Simulation summary

According to LAK, orthorhombic Li2CdGeO4 (Pmn2_1) has a median energy of the optical transitions of 10.30 eV.
At the Stillinger-Weber (force field) level, Zn3Hg3Se4Te2 (Cm) shows a shear modulus (Hill average) of 23.17 GPa, a Young's modulus (Hill average) of 61.44 GPa, a highest zone-centre vibration of the computed cell of 306.5 cm⁻¹, an energy of mixing from Hg3Se2Te and Zn3Se2Te in the P31m structure of 13.38 meV/atom, a Poisson's ratio (Hill average) of 0.326 and a longitudinal speed of sound in a polycrystal of 3.584 km/s.
At the DFT (r2SCAN) level, the (100) face of tetragonal MgLaZn2In (I-4m2) (d_slab = 8.8 Å) shows a surface energy of 1.09 J/m².
According to DFT-PBEsol, the (11-20) face of trigonal Rh2Co3Ni (P3m1) (d_slab = 7.7 Å) has a net moment of 1.11 μB per atom.
According to WC, the (110) surface of chalcopyrite GaAlAs2 (I-42d) (6.0 Å film) has an ionization potential of 5.25 eV.
At the DFT (r2SCAN) level, monoclinic Co2Ge3 (C2/c) shows a calculated band gap of 0.00 eV.
According to MS-B86bl, Cl at the F position (ClF) (site 2 of 3) in triclinic SbAuF6 (P-1) (1 in every 24 substituted) (remark: doubtful: it includes the strain energy of another functional's geometry) has a substitution energy of 1.09 eV.
According to PET-OMat-S (machine-learned potential), the (100) face of tetragonal Rh2CoSb (d_slab = 7.9 Å) has a surface energy of 1.57 J/m².
At the DFT (r2SCAN) level, Lu at the Gd position (LuGd) in M-GdTaO4 (1 in every 4 substituted) shows a substitution energy of -0.04 eV.
At the hybrid DFT (HSE06) level, cubic NaBaHgBi (F-43m) shows a lattice constant a of 8.160 Å, a density of 6.966 g/cm³, a mean distance to the nearest neighbour of 3.534 Å and a shortest distance between two atoms of 3.534 Å.
At the hybrid DFT (HSE06) level, a neutral I vacancy (VI) (3-fold site) in monoclinic Zn3PBrI2 (Pm) (periodic cell with 28 atoms) shows a mean outward shift of the defect site's first shell of neighbours of -0.068 Å and a largest shift of a host atom of 0.610 Å.
According to hybrid DFT (HSE06), monoclinic RbTl3La2In2O8 (C2/m) has a calculated band gap of 1.83 eV.
At the DFT-PBEsol level, VTaGe (P-62m) shows a net moment of 0.33 μB per atom.
At the r2SCAN+D3(BJ) level, a neutral Se vacancy (VSe) (site 4 of 5) in triclinic Ti2Sn2SSe7 (P1) (36-atom host supercell, chemical potentials taken from the elemental phases) (remark: doubtful: it includes the strain energy of another functional's geometry) shows a defect formation energy of 0.80 eV.
According to DFT-PBEsol, monoclinic TaNb3As4Se4 (C2) has an energy of formation of -0.64 eV per atom.
According to DFT (LDA), a two-dimensional structure of hexagonal TiS2 (P6_3mc) (layer count 2) has a density of states within about 0.2 eV of the Fermi level of 0.204 states/eV per atom.